Computed values

Crystal	Space group	Functional	Bulk modulus B [GPa]
ordered Ni3Sn0.25Si0.75	P4/mmm	DFT (PBEsol)	225
TiRu3	Pm-3m	r2SCAN meta-GGA	268
beryllium osmium germanide (Be4OsGe)	F-43m	r2SCAN meta-GGA	189
ordered Mg0.4Cd0.6S	I-4m2	HSE06 hybrid DFT	59